Calculated properties

tetragonal germanium dioxide, point defect N$_\text{O}$, charge +2, spin 1/2, about C1 symmetry, nucleus: Ge with 5 O at 1.76 to 2.18 Å and 1 N at 1.86 Å, 1.86 Å from the atom with the most spin by DD-PBE0 on HSE06 geometries (remark: this charge is never the stable one; the sign means little, as η is near 1) => ⁷³Ge quadrupolar coupling constant 32.0 MHz